DFT results

[LAK on r2SCAN geometries] amorphous InGaZnO4 of low density (4.75 g/cm³), O atom (bonded to 2 In and 2 Ga; 3.05 Å from the defect) at an O vacancy (charge 0; the missing O was bonded to 3 In; nearest metals In at 1.7 Å, In at 1.9 Å, In at 2.0 Å, Zn at 3.1 Å and Zn at 3.4 Å) (remark: such values missed their lab check; a learned potential made the glass; the sign means little, as η is near 1): C_Q(¹⁷O) = 1.84 MHz
[r2SCAN meta-GGA] amorphous In-Ga-Zn oxide (In:Ga:Zn = 10:1:1), O atom (bonded to 2 In and 1 Zn; 2.76 Å from the defect) at an O vacancy (charge 0; the missing O was bonded to 2 In and 1 Zn; nearest metals In at 1.7 Å, In at 1.9 Å, Zn at 2.1 Å, In at 3.4 Å and In at 3.5 Å) (remark: such values missed their lab check; a learned potential made the glass; it may ionize in a larger cell): C_Q(¹⁷O) = 4.68 MHz, η (EFG) = 0.78
[LAK on r2SCAN geometries] a-In–Ga–Zn–O with cation ratio In:Ga:Zn = 2:1:1, O atom (bonded to 3 In and 1 Ga; 3.65 Å from the defect) at an O vacancy holding two H (charge 0; as two H on metals; the missing O was bonded to 3 In and 1 Zn; nearest metals In at 2.0 Å, In at 2.2 Å, In at 2.3 Å, Zn at 3.1 Å and Ga at 3.6 Å) (remark: such values missed their lab check; a learned potential made the glass): C_Q(¹⁷O) = -1.05 MHz
[HSE06 on r2SCAN geometries] a-In–Ga–Zn–O with cation ratio In:Ga:Zn = 2:2:1, O atom (bonded to 3 In and 1 Ga at 1.88 to 2.48 Å), quenched sample no. 3, free of defects (remark: such values missed their lab check; a learned potential made the glass): C_Q(¹⁷O) = 3.30 MHz